First-principles data

[GGA-PBE] AlCu (space group P6̄m2, hexagonal): a-axis lattice constant = 2.798 angstrom, lattice parameter c = 4.062 angstrom
[PBE+D3] rock-salt ZnO (space group Fm-3m), Ga substituting for Zn, 1 in 16: calculated max. energy gap near EF = 0.851 eV, calculated energy of the lowest unoccupied state relative to the highest occupied state = 0.000 eV [experimental value: undoped ZnO (phase not stated): band gap 3.37 eV (direct, bulk, approximate)]